First-principles data

Formula & System & Theory & Remark & Result \\
\hline
amorphous oxide of In and Ga in the atomic ratio 2:1 & In atom (bonded to 7 O at 2.10 to 2.43 Å), pristine structure from quench run 4 & LAK on r2SCAN geometries & such values missed their lab check, which had only other elements; a learned potential made the glass; the sign means little, as η is near 1 & ¹¹⁵In quadrupolar coupling constant C_Q -222 MHz \\
acetic acid adsorbed on GaN(10-10), with one OH on each top Ga and one H on each top N & 1.01 intact molecules per nm² & r2SCAN+rVV10 & - & shortest hydrogen bond (O-H···O), adsorbate H to acceptor 1.55 Å; largest change in O-H bond length on adsorption 0.057 Å; largest change in C-O bond length on adsorption -0.044 Å; largest change in C-H bond length on adsorption 0.003 Å \\